Task: estimate the r²SCAN result for the (001) surface of Gd2SCl4 (C2/c) (6.8 Å film).
Answer: electron affinity χ 3.20 eV

Task: estimate the GGA-PBEsol result for a neutral Ge-on-Mo antisite in Nb3Mo3SnGe (R3) (32-atom cell).
Answer: average DOS within approximately ±0.4 eV of the Fermi level 0.565 states/eV per atom

Q: What does N12-SX give for a slab cut parallel to the (111) plane of Cs2MnBr6 (~12 Å thick, indexed on the ordered crystal's axes)?
A: The net magnetic moment μ is 0.33 μB/atom.

Q: What does r²SCAN give for Nb2Mn3Rh (P6_3/mmc, #194)?
A: The unit-cell edge length a is 4.747 Å and the c is 8.298 Å.

Task: estimate the LDA result for Sc2Cu6Ge (C2/m, #12) (remark: doubtful: it includes the strain energy of another functional's geometry).
Answer: formation energy per atom -0.22 eV/atom

Q: What does GGA-PBEsol give for ZrTi3V6Ir2 (R3m, #160)?
A: The computed VBM–CBM gap is 0.00 eV.

Task: estimate the r²SCAN+SOC result for a Hf5TiN5(100) slab (C2/m, #12) (4.7 Å thin film).
Answer: average DOS within approximately ±0.2 eV of the Fermi level 0.580 states/eV per atom

Task: estimate the GGA-PBEsol result for a TiMnGaC(10-10) slab (P6_3mc, #186) (7.7 Å thin film).
Answer: avg. NN distance r_NN 2.095 Å, separation of the film's two opposite outermost atomic planes 6.899 Å and shortest nearest-neighbor distance 1.868 Å

Q: What does N12 give for PbZnTe2 (R3m, #160) (remark: doubtful: it includes the strain energy of another functional's geometry)?
A: The formation energy per atom is -0.19 eV/atom.

Q: What does r²SCAN+rVV10 give for a neutral Sn vacancy (site 1 of 5) in Sn7ZnO8 (Amm2) (32-atom cell, from the pure elements)?
A: The E_f is 2.23 eV.

Task: estimate the r²SCAN+SOC result for the (110) surface of Ba4MgIn (P4/mmm) (9.0 Å film) (remark: doubtful: it includes the strain energy of another functional's geometry).
Answer: γ_surf 0.40 J/m2

Q: What does SG4 give for the (110) surface of NbRuNiAl (F-43m) (6.4 Å film)?
A: The E_vac − E_F is 4.33 eV.

Q: What does r²SCAN-L give for a neutral Sn vacancy (next to 1 C) in Sn3Si3CGe5 (Cm) (36-atom cell, from the pure elements) (remark: doubtful: it includes the strain energy of another functional's geometry)?
A: The E_f is 2.18 eV.

Q: What does r²SCAN give for the Va(Cd)[0] defect (site 2 of 2) in Cd2HgZn2Te5 (Cm, #8) (30 atoms per supercell, pure elements as reference) (remark: doubtful)?
A: The E_f is 2.37 eV.

Q: What does r²SCAN give for Ag7HgAl4 (C2/m) (far pair) (remark: doubtful)?
A: The pair binding energy (negative = bound) is 0.061 eV.

Q: What does HSE06 give for a neutral F vacancy (site 1 of 2) in CsAgF3 (Cmmm) (30-atom cell, from the pure elements) (remark: doubtful: it includes the strain energy of another functional's geometry)?
A: The E_f is 1.50 eV.

Task: estimate the r²SCAN+rVV10 result for a GaI2(100) slab (C2, #5) (16.5 Å thin film).
Answer: electron affinity χ 3.86 eV

Q: What does r²SCAN give for a Ti4NiZn(110) slab (P4/mmm, #123) (8.4 Å thin film)?
A: The γ_surf is 1.93 J/m2.

Q: What does LDA give for Na4CuAgCl6 (Cmmm, #65) (remark: doubtful)?
A: The direction-averaged hole mass m_h (harmonic mean) is 1.999 m_e.

Task: estimate the GGA-PBEsol result for CsRb4F5 (C2/m, #12).
Answer: computed widest gap in the density of states around E_F 5.531 eV and computed E_gap (HOMO-LUMO) 5.531 eV

Q: What does r²SCAN+SOC give for the (110) surface of Ba2CaTeO6 (Fm-3m) (11.8 Å film)?
A: The electron affinity χ is 2.47 eV.

Task: estimate the GGA-PBEsol result for a neutral Al-on-P antisite (site 3 of 7) in Ga6Al2NP7 (Pm) (32-atom cell, from the pure elements).
Answer: E_f 3.13 eV

Q: What does GGA-PBEsol give for A15 W (remark: doubtful)?
A: The average DOS within approximately ±0.2 eV of the Fermi level is 0.308 states/eV per atom.

Q: What does r²SCAN give for a L12 TaRh3(111) slab (Pm-3m, #221) (17.8 Å thin film)?
A: The avg. NN distance r_NN is 2.661 Å, the separation of the film's two opposite outermost atomic planes is 15.54 Å and the shortest nearest-neighbor distance is 2.608 Å.